Calculated properties

r²SCAN predicts that a scandium-for-titanium substitution (Sc_Ti) in tetragonal TiNbGe (P4/nmm, #129) (substituted fraction x = 1/8) has a lattice constant a of 3.663 Å, a lattice constant c of 7.392 Å, a mean distance from the doped site to its 8 nearest neighbours of 2.672 Å and a change in volume per atom of 1.129 %.